perovskite BaTiO3 with 4 K for Ba and 4 Ta for Ti per 8 formula units, one quasi-random cell, stress-free, space group Cc, pseudocubic axes a ≤ b ≤ c | PBEsol on r²SCAN+rVV10 geometries (remark: not checked against measurements) | avg. Ba Born effective charge (BEC, aa component): 2.73 e | average Z*bb(Ba): 2.77 e | average dynamical effective charge of barium in the c direction: 2.77 e | avg. K Born effective charge (BEC, aa component): 1.17 e | average Z*bb(K): 1.18 e | average dynamical effective charge of potassium in the c direction: 1.18 e